- rhodium silicide (RhSi) (Pnma, no. 62), Ga incorporated on the Si sublattice: optB86b-vdW on r²SCAN geometries (remark: not checked against measurements) dissolution energy of Ga with elemental bulk Ga and Si as reference states 0.62 eV
- L12 Al$_{3}$Sc Σ5 (310)[001] STGB containing Ni substituted for Al, solute coverage of 0.95 nm⁻²: r²SCAN (remark: not checked against measurements) E$_{seg}$ (best site, relative to the matching site in bulk Al$_{3}$Sc, negative if bound) -1.19 eV
- the reaction CCHCH2CHCCHCO* → CCHCH2CHCCHC* + O* on Pt(111): RPBE//rev-vdW-DF2 (remark: not checked against measurements) energy change of the surface reaction, each species adsorbed on its own 1.52 eV
- CH4 adsorbed on Al/Ru-terminated RuAl(110): optB88-vdW//rev-vdW-DF2 (remark: the same calculation in rev-vdW-DF2 missed its lab check on binding energies) G$_{ads}$ (harmonic), 10 Pa, 200 °C 0.63 eV, G$_{ads}$ (harmonic), 10 Pa, 300 °C 0.80 eV, G$_{ads}$ (harmonic), 10 Pa, 400 °C 0.96 eV
- amorphous oxide with a metal composition of In:Ga:Zn = 1:3:2, O atom (bonded to 1 In, 2 Ga and 1 Zn; 3.58 Å from the defect) at interstitial H (charge +1; as a hydroxyl; nearest metals Ga at 2.5 Å, Ga at 2.5 Å, Ga at 3.3 Å, Zn at 3.4 Å and Ga at 3.5 Å): LAK on r²SCAN geometries (remark: such values missed their lab check; a learned potential made the glass) electric quadrupole coupling constant C_Q of the O-17 nucleus 2.97 MHz
- monoclinic hafnium oxide (P2$_{1}$/c, no. 14), pair made of Y incorporated on the Hf sublattice and Si incorporated on the Hf sublattice, charge 0, spin 1/2, about C1 symmetry, nucleus: Hf with 7 O at 2.02 to 2.32 Å, 2.12 Å from the atom with the most spin: r²SCAN on HSE06 geometries (remark: a lower, rearranged state exists) net unpaired spin inside the atomic Voronoi polyhedron -0.002 electrons
- Ti(N(CH3)2)3Cp adsorbed on Si-terminated C54-TiSi2(111) precovered with 4.4 I per nm², 1.82 nm² cell: r²SCAN+rVV10//rev-vdW-DF2 (remark: the same calculation in rev-vdW-DF2 missed its lab check on clean surfaces; it binds differently on the clean surface) coverage-induced change in adsorption energy from the clean surface (positive if weaker) 0.76 eV
- cubic boron arsenide (F-43m, no. 216), Re incorporated on the B sublattice, each chemical potential set to the energy per atom of the pure element: rev-vdW-DF2 with HSE06 band edges (remark: not checked against measurements) defect formation energy E^f for a mid-gap Fermi level 4.34 eV, favoured charge state with the Fermi energy at the middle of the band gap 0.00 e
- CdTe (space group F-43m) doped with 4.5×10²⁰ cm⁻³ I occupying 3.12% of the Te sublattice, neutral dopants in a periodic supercell, lattice constants fixed at the undoped r2SCAN+rVV10 values, without SOC: HSE06 on r²SCAN geometries (remark: this method missed its lab check; the sampled k-points may miss some valleys) blue shift of the absorption edge of the undoped host at the same electron concentration in jellium 1.110 eV, electron optical mass in the jellium-doped pure host at equal carrier density 0.338 m₀, unscreened Drude plasma energy with the dopants replaced by jellium at the same free-electron density 1.36 eV
- cubic yttrium oxide (Ia-3, no. 206), pair made of Si incorporated on the Y sublattice and Ge incorporated on the Y sublattice, q = +2, point group C1: RPBE at r²SCAN's lattice average Si–O bond length over 4 bonds to the defect Si 1.697 Å
- N vacancy with added F near the interface of Si$_{3}$N$_{4}$ on the polar faces of GaN, 5.1 Å inside the a-Si$_{3}$N$_{4}$ layer, measured from interface 1 with the Ga-face (0001) of GaN: HISS (remark: one site in one model; shallow levels aren't counted; includes a wider rearrangement of the stack) stable charge state at the VBM of GaN 2 e, stable charge state at the CBM of GaN 0.00 e
- Al at the coherent interface of Rh(111) with Ru(0001), one solute atom per 0.75 nm², matched at 1:1 surface cells, rotated by 0°, Ru strained by -0.6% and -0.6%: RPBE (remark: not checked against measurements; an idealized interface, with no sites tried inside the Ru) solute segregation energy to the lowest-energy site from a substitutional site in bulk Rh (negative if bound) 0.04 eV
- bilayer of boron phosphide on WSSe (S-W-Se from the bottom) sliding from AbA Ba to AbA Cb stacking, atomic planes listed from the bottom, A/B/C for anions, layers strained to share one in-plane unit cell: DFT-LDA (remark: not checked against measurements; the LDA lacks long-range dispersion) interlayer binding energy (in AbA Cb stacking) 12.99 meV/Å²
- gaseous B(OiPr)3, name: triisopropoxyborane: G0W0@ωB97X-D3(BJ)//ωB97X-D3(BJ) binding energy of occupied level 7, counted from the highest, with levels of like energy grouped 13.1 eV, binding energy of occupied level 8, counted from the highest, with levels of like energy grouped 13.8 eV, binding energy of occupied level 9, counted from the highest, with levels of like energy grouped 13.9 eV, binding energy of occupied level 10, counted from the highest, with levels of like energy grouped 14.9 eV, binding energy of occupied level 11, counted from the highest, with levels of like energy grouped 15.1 eV, binding energy of occupied level 12, counted from the highest, with levels of like energy grouped 15.5 eV
- transition state of the gas-phase protolysis Sc(Me-amd)3 + H2O2 → Sc(Me-amd)2(OOH) + HMe-amd, singlet path; HMe-amd: N,N'-dimethylacetamidine, Me-amd: N,N'-dimethylacetamidinate: ωB97X-D3(BJ) breaking scandium–nitrogen bond distance 2.19 Å, Sc-N Mayer bond order (breaking bond) 0.79, breaking hydrogen–oxygen bond distance 1.14 Å, H-O Mayer bond order (breaking bond) 0.65, length of the developing scandium–oxygen bond 2.30 Å, Mayer bond order of the developing scandium–oxygen bond 0.75
- amorphous oxide with a metal composition of In:Ga:Zn = 3:2:1, O atom (bonded to 2 In and 2 Ga; 3.35 Å from the defect) at an O vacancy (charge +2; the missing O was bonded to 1 In, 1 Ga and 2 Zn; nearest metals In at 2.2 Å, Zn at 2.3 Å, Ga at 2.5 Å, Zn at 2.6 Å and In at 3.6 Å): LAK on r²SCAN geometries (remark: such values missed their lab check; a learned potential made the glass; includes a lasting rearrangement of the glass) electric quadrupole coupling constant C_Q of the O-17 nucleus 2.87 MHz
- amorphous In-Ga-Zn oxide (In:Ga:Zn = 10:1:1), O atom (bonded to 4 In at 2.15 to 2.26 Å), defect-free, quenched sample 5: HSE06 on r²SCAN geometries (remark: such values missed their lab check; a learned potential made the glass) electric quadrupole coupling constant C_Q of the O-17 nucleus -1.40 MHz
- low-cristobalite SiO$_{2}$(101) with 4.9 NH$_{2}$ per square nanometre, etch step (*O)2SiF2 + HCl(g) → (*O)SiClF2 + *OH (HCl breaking the Si-O back bond; once the site has reacted with 1 HF), A$_{cell}$ = 1.63 nm²: transition-state theory on rev-vdW-DF2//r²SCAN+rVV10 (remark: r2SCAN+rVV10 missed its lab check on barriers; the surface is metastable, as it has a lower form) decadic logarithm of the barrier-crossing frequency per vacant site in s⁻¹ from the gas at 1 Torr and 25 °C -14.1, decadic logarithm of the barrier-crossing frequency per vacant site in s⁻¹ from the gas at 1 Torr and 250 °C -7.2, decadic logarithm of the barrier-crossing frequency per vacant site in s⁻¹ from the gas at 1 Torr and 600 °C -3.4
- hydroxylated hexagonal La2O3(0001), with 10.0 OH per nm², C atom (bonded to 3 H and O) of intact adsorbed MeOH, coverage 0.83 per nm²: r²SCAN on r²SCAN+rVV10 geometries (remark: one of several forms of this termination; the surface is metastable, as it has a lower form; a bond of the surface opens) Bader effective charge of carbon in the ground state 0.45 e
- transition state for the gas-phase ligand-exchange reaction ReCl$_{5}$ + SiH$_{2}$Cl$_{2}$ → ReHCl$_{4}$ + SiHCl$_{3}$, along the triplet reaction path: ωB97X-D3(BJ) breaking rhenium–chlorine bond distance 2.46 Å, Re-Cl Mayer bond order (breaking bond) 0.56, breaking silicon–hydrogen bond distance 1.82 Å, Si-H Mayer bond order (breaking bond) 0.29, length of the developing rhenium–hydrogen bond 1.70 Å, Mayer bond order of the developing rhenium–hydrogen bond 0.61
- AbbA BccB → AbbA CaaC sliding transition in GaSe-type Ga$_{2}$SeTe bilayers with Te faces at the interface (Se-Ga-Ga-Te below, Te-Ga-Ga-Se above), stacking listed bottom to top, anions in uppercase: DFT-LDA (remark: the same calculation in r2SCAN+rVV10 missed its lab check) shear soliton width (Frenkel-Kontorova model) 3.80 nm
- diamond(110):H, reaction H* → H(g) (desorption of a radical) at a surface C atom, in-plane supercell area 1.07 nm²: r²SCAN+rVV10 length of the C-H bond to be cleaved, before cleavage 1.09 Å
- HCOOH* → COOH* + H* on Cp-precovered Rh(111) (1.9 Cp/nm²), slab cell with a surface area of 1.57 nm²: RPBE//rev-vdW-DF2 (remark: any barrier to entering the layer is left out) transition-state energy relative to the gas-phase reactant 0.64 eV
- 1L WS$_{2}$ covered by amorphous HfO$_{2}$, Hf atom (bonded to 5 O at 1.91 to 2.18 Å and 1 Cl at 2.74 Å; bonded to the added Cl; 2.3 Å into the amorphous HfO2 from the interface) at an O dangling bond (backed by two Hf) with Cl in place of the O (charge 0; 1.0 Å into the amorphous HfO2 from the interface) in a stack: PBEsol ΔSCF on HSE06+D3(BJ) geometries (remark: atoms' shifts narrowly missed their lab check; one small model of the interface; the frozen core made Hf's shifts 21% too large in test molecules) Hf 4f binding energy shift relative to the average inside the defect-free amorphous HfO$_{2}$ -0.17 eV, initial-state contribution to the Hf 4f core-level shift relative to the mean line position inside defect-free amorphous HfO$_{2}$ -0.21 eV, total minus initial-state Hf 4f BE shift, both measured from the mean line inside the amorphous HfO$_{2}$ with the defect absent 0.04 eV
- SiH3(NiPr2) adsorbed on hydroxylated wurtzite ZnO(0001), with 5.6 bridging OH per nm², coverage 0.92 per nm², intact: r²SCAN+rVV10 (remark: the slab has an unscreened polarization field; at best metastable, as a reacted form is lower in r2SCAN+rVV10; a bond of the surface opens) shortest H(adsorbate)-Zn(surface) bond length 1.69 Å, shortest Si(adsorbate)-O(surface) bond length 1.70 Å, maximum adsorption-induced Si–H bond length change 0.255 Å, maximum adsorption-induced Si–N bond length change 0.030 Å, maximum adsorption-induced C–N bond length change 0.012 Å
- gallium arsenide (GaAs), pair made of Si incorporated on the Ga sublattice and O incorporated on the As sublattice, charge -1, spin 1/2, about Cs symmetry, nucleus: Ga with 3 As at 2.53 to 2.69 Å and 1 Ga at 2.84 Å, with the most spin, mean of 2 alike: HSE (remark: this charge is never the stable one; the isotropic part lacks core polarization) ⁶⁹Ga A-tensor eigenvalue of least magnitude 2575 MHz, middle principal value of A(⁶⁹Ga) by magnitude 2592 MHz, principal value of A(⁶⁹Ga) with the greatest magnitude 2635 MHz
- an extra Mn atom in porous organosilicate glass (SiCOH) with two methyl groups to three Si, charge +2, Fermi level at mid-gap, mean over cells' lowest sites: r²SCAN (remark: not checked against measurements; the glass is a bond-switching model) solution energy relative to bulk Mn 2.91 eV, solution energy relative to an isolated Mn atom -0.31 eV
- oxygen vacancy in amorphous In–Ga–Zn–O (In:Ga:Zn = 5:1:3), mean across samples: HISS + transition-state theory with r²SCAN prefactors (remark: a learned potential made the glass; not checked against measurements) log10 D (cm²/s) at 100 °C, q = +2 -22.3, log10 D (cm²/s) at 200 °C, q = +2 -17.8
- the gas-phase ligand exchange GaH(CH3)2 + AlH3 → GaH2(CH3) + AlH2(CH3): ωB97X-D3(BJ) entropy of reaction at 298 K and 1 bar 20.7 J/(mol K), ZPE contribution to the enthalpy of reaction 0.6 kJ/mol
- c-[C(CH2CH3)(O)CHCCCH]* → CH3CH2C(O)CHCCCH* on Ir(100): harmonic transition-state theory on RPBE//rev-vdW-DF2 log10 of the rate constant of the forward reaction in s⁻¹ at 200 °C 5.2, log10 of the rate constant of the forward reaction in s⁻¹ at 300 °C 6.7, log10 of the rate constant of the forward reaction in s⁻¹ at 400 °C 7.8, 300 °C reverse rate constant, log10(k/s⁻¹) 2.6
- CO* on F-precovered Ru(0001), 11.8 F nm⁻², slab cell with a surface area of 1.02 nm²: RPBE//rev-vdW-DF2 (remark: the same calculation in rev-vdW-DF2 missed its lab check on clean surfaces) adsorption energy, with more negative values meaning stronger binding -0.88 eV, coverage-induced change in adsorption energy from the clean surface (positive if weaker) 0.77 eV
- IGZO (InGaZnO$_{4}$) (P2/m, no. 10), pair made of W incorporated on the In sublattice and N incorporated on the O sublattice, Ga and Zn ordered in rows, charge +1, spin 1/2, on the In site with 6 O at a mean 2.19 Å and the O site with 1 Ga and 3 In at a mean 2.15 Å, about Cs symmetry: HSE (remark: sensitive to the k-mesh) net spin magnetization summed over all Ga sites 0.00 electrons, net spin magnetization summed over all In sites 0.04 electrons, net spin magnetization summed over all N sites -0.04 electrons, net spin magnetization summed over all O sites 0.20 electrons, net spin magnetization summed over all W sites 0.79 electrons, net spin magnetization summed over all Zn sites 0.01 electrons